Calculations on Ag24 Co1 Sn7 (Imm2) with DFT-r2SCAN yield a calculated VBM–CBM gap of 0.00 eV.
With DFT-HSE06, we obtain for K2Hg2NiBr8 (C2/m) a calculated VBM–CBM gap of 2.74 eV.